DFT results

- Y3Sc2In2N7 [I4/mmm]: SevenNet-l3i5 (machine-learned potential) enthalpy of formation -1.17 eV per atom
- IrPt<sub>3</sub> [Pmmm]: hybrid DFT (HSE06) enthalpy of formation 0.06 eV per atom
- Cu2GeSSe2 [Cmc21]: PET-OMat-S (machine-learned potential) enthalpy of formation -0.25 eV per atom
- BaRh<sub>2</sub>Cd [R-3m]: RPA@r2SCAN enthalpy of formation -0.14 eV per atom
- RhCu<sub>5</sub> [P4/mmm]: DFT (r2SCAN) enthalpy of formation 0.04 eV per atom
- AuAlS<sub>2</sub> [R-3m]: MS-PBEl enthalpy of formation -0.71 eV per atom
- monoclinic Pt<sub>3</sub>Si: PET-MAD-S 1.6 (machine-learned potential) enthalpy of formation -0.52 eV per atom; vs measured: Pt3Si (phase not stated): formation enthalpy = -211 kJ/mol, or -0.546 eV/atom (298 K)
- chalcopyrite Ga<sub>0.5</sub>Al<sub>0.5</sub>P: DFT (PBEsol) enthalpy of formation -0.49 eV per atom
- BiGaS<sub>3</sub> [P2<sub>1</sub>/m]: r2SCAN-L (remark: doubtful: it includes the strain energy of another functional's geometry) enthalpy of formation -0.60 eV per atom
- SrMg<sub>2</sub>La [P4/mmm]: hybrid DFT (HSE06) (remark: doubtful: it includes the strain energy of another functional's geometry) enthalpy of formation -0.09 eV per atom
- CaCu4Sb2 [R-3m]: SOGGA enthalpy of formation -0.25 eV per atom
- Ag<sub>2</sub>ZnGa<sub>2</sub> [P-3m1]: DFT (LDA) (remark: doubtful: it includes the strain energy of another functional's geometry) enthalpy of formation 0.00 eV per atom
- KCuH<sub>2</sub> [I-42d]: DFT (PBEsol) enthalpy of formation -0.13 eV per atom
- Sc4In3N7 [R-3m]: PET-OMat-S (machine-learned potential) enthalpy of formation -1.00 eV per atom
- Cs<sub>2</sub>PbBrCl<sub>2</sub>I [Imm2]: DFT (r2SCAN) enthalpy of formation -1.77 eV per atom
- ZnBiS<sub>2</sub>Cl [C2/m]: WC enthalpy of formation -0.76 eV per atom
- MgVAsO2F8 [Cm]: BEEF-vdW enthalpy of formation -2.53 eV per atom
- LiZn2GaSe4 [I-42m]: DFT (r2SCAN) enthalpy of formation -0.95 eV per atom
- Hf<sub>2</sub>RuCu [Fm-3m]: TM enthalpy of formation -0.39 eV per atom
- IrCu<sub>3</sub> [P-6m2]: DFT (PBEsol) enthalpy of formation 0.09 eV per atom
- ZrCuAl5 [P4/mmm]: DFT (r2SCAN) enthalpy of formation -0.31 eV per atom
- NbRh<sub>3</sub>Ge<sub>2</sub> [P4/mmm]: RPA@r2SCAN enthalpy of formation -0.40 eV per atom
- Hf<sub>6</sub>NiGa<sub>2</sub> [P-62m]: DFT (PBEsol) enthalpy of formation -0.41 eV per atom
- Mo<sub>4</sub>C<sub>3</sub> [Cmmm]: vdW-DF2 (remark: doubtful: it includes the strain energy of another functional's geometry) enthalpy of formation 0.05 eV per atom